First-principles data

We ran HSE12s on rhombohedral LiGdO$_2$ (space group R-3m) and found that its calculated band-gap energy is 4.6 eV. We ran HSE06 on monoclinic CaO$_2$ (space group C2/c) and found that its calculated band-gap energy is 5.2 eV. When trigonal Ga$_3$PSb$_2$ (space group P3m1) is calculated with LDA, the calculated band-gap energy is 0.0 eV. We ran DSH on monoclinic ZnHgSeS (space group Cc) (uniaxial ε_[010] = +2.4%, ε$_⊥$ = 0) and found that its calculated band-gap energy is 1.4 eV. When triclinic W2SeSTe2 (space group P1) is calculated with DD-RSH-CAM, the calculated band-gap energy is 1.4 eV. We ran SCAN0 on scheelite WSrO$_4$ (uniaxial [110] strain of -1.6%) and found that its calculated band-gap energy is 7.1 eV. We ran LDA on MgScNiCu (space group F-43m) and found that its calculated band-gap energy is 0.0 eV. When B7P2As3Sb2 (space group R3m) is calculated with LAK, the calculated band-gap energy is 0.8 eV. We ran LDA (VWN) on tetragonal Cs$_2$RbOCl (space group P4/mbm) and found that its calculated band-gap energy is 0.4 eV. Measurements on Mg0.5Zn0.5O (alloy) find a band gap of 4.5 eV (film). We ran CAM-B3LYP on hexagonal ordered Mg$_{0.5}$Zn$_{0.5}$O (space group P-6m2) and found that its calculated band-gap energy is 6.1 eV. When CdZnTe2 (space group Pmm2) is calculated with HSE06, the calculated band-gap energy is 1.7 eV. When orthorhombic CuSr$_2$ (space group Pnnm) (in the Sr$_2$Au lattice) is calculated with HSE06, the calculated band-gap energy is 0.0 eV. When MgP3 (space group R-3m) (on the lattice of AlP3) is calculated with HSE06, the calculated band-gap energy is 0.0 eV. When orthorhombic Al$_3$GaN$_3$Sb (space group Amm2) is calculated with HSE06, the calculated band-gap energy is 0.0 eV. We ran HSE06 on rhombohedral Al$_4$InSbAs$_4$ (space group R3m) and found that its calculated band-gap energy is 1.4 eV. When MgZn3S3Te (space group P3m1) (on the lattice of CdZn3S3Te) is calculated with r²SCAN, the calculated band-gap energy is 0.5 eV. We ran HSE06 on monoclinic ordered Sr$_{0.75}$Ca$_{0.25}$Se$_2$ (space group P2) (uniaxial [001] strain of +2.4%) and found that its calculated band-gap energy is 1.4 eV. When orthorhombic CdSr$_2$AsSb (space group Cmc2$_1$) is calculated with HSE06, the calculated band-gap energy is 1.0 eV. When triclinic Ga$_2$MnS$_3$O (space group P1) is calculated with HSE06, the calculated band-gap energy is 3.0 eV. We ran HSEsol+SOC on cubic Zn$_2$AgAu (space group Fm-3m) (in the ScAgZn$_2$ lattice) and found that its calculated band-gap energy is 0.0 eV. We ran LDA on tetragonal KP$_3$ (space group I4/mcm) (in the RbP$_3$ lattice) and found that its calculated band-gap energy is 0.8 eV. We ran HSE06 on trigonal ZnHgMg$_2$S$_4$ (space group P3m1) (2 GPa) and found that its calculated band-gap energy is 2.2 eV. When Pb2SnS2Se (space group P3m1) is calculated with HSE06, the calculated band-gap energy is 0.5 eV. When monoclinic NbS (space group Cm) is calculated with LDA, the calculated band-gap energy is 0.0 eV.